## MgO:Be (rock salt, 4 Be_Mg in 16 f.u.), single quasirandom P1 structure, (001) thin film at a biaxial misfit strain of -1%, pseudocubic lattice parameters a ≤ b
r2SCAN+rVV10 results
remark: this method missed its lab check; r2SCAN+rVV10 missed a lab check of how strain shifts anatase's soft mode
soft-mode dielectric strength normalised to the sum over all polar phonons (E ∥ a): 0.10
soft-mode share of the b-axis lattice permittivity: 0.11